Computed values

We ran PBEsol on HSE06 geometries on In on Hf's site next to Nb on Hf's site in monoclinic HfO2 (P21/c) (charge +1, spin 1/2, about C1 symmetry, nucleus: Hf with 7 O at 2.04 to 2.20 Å, 2.14 Å from the atom with the most spin) and found that its local spin population from Voronoi analysis is -0.011 electrons.